First-principles data

| compound | symmetry | case | functional | remark | E_surf [J/m2] |
|---|---|---|---|---|---|
| Ag₂S(001) surface | P2₁2₁2₁ | 10.6 Å thin film | r2SCAN+D3(BJ) | doubtful: it includes the strain energy of another functional's geometry | 0.73 |
| LaCu₂InO₄(112̄0) surface | P3̄m1 | 3.6 Å thin film | r2SCAN+rVV10 | - | 0.69 |
| Nb3Al2C | P4132 | (001) surface, 8.8 Å film | r²SCAN | - | 2.77 |
| LaCrF₆(001) surface | Fm3̄m | 4.2 Å thin film | PET-OMat-S (machine-learned potential) | - | 0.61 |
| Pt2Pd4In | C2/m | (001) surface, 12.5 Å film | HSE | doubtful: it includes the strain energy of another functional's geometry | 2.05 |
| NaAlSi(100) surface | P4/nmm | 8.2 Å thin film | GGA-PBEsol | - | 0.70 |
| CoPd₂(001) surface | I4/mmm | 5.5 Å thin film | GGA-PBEsol | - | 1.75 |
| Nb₄ZnSnC₂(112̄0) surface | P6̄m2 | 6.3 Å thin film | r2SCAN+D3(BJ) | - | 2.53 |
| In₄GaP₃As₂(100) surface | Imm2 | 6.2 Å thin film | GGA-PBEsol | - | 0.67 |
| anti-NiAs-type RhB(101̄0) surface | - | 5.8 Å thin film | PET-OMAD-S (machine-learned potential) | - | 2.65 |
| TaVB4 | P6/mmm | (11-20) surface, 9.1 Å film | HSE12s | doubtful: it includes the strain energy of another functional's geometry | 2.92 |
| Pd₂AuZn(110) surface | Fm3̄m | 11.0 Å thin film | PET-OMat-S (machine-learned potential) | - | 1.04 |